Calculated properties

When a surface Ta atom (bonded to H and 10 Ta, and to C and Si of the adsorbate; 0.2 Å above the adsorbate-free surface's top heavy atom) beside the adsorbed product of the step SiHMe3 → SiMe3* + H* on bare Ta(110) (coverage 0.81 per nm²) is calculated with RPBE ΔSCF on r2SCAN+rVV10 geometries (remark: its lab check passed, but had no case like this; the product may have lower forms), the Ta 4f7/2 BE (vs. EF, one-point calibration to experiment) is 22.08 eV and the Ta 4f7/2 binding energy shift relative to the substrate peak is 0.51 eV.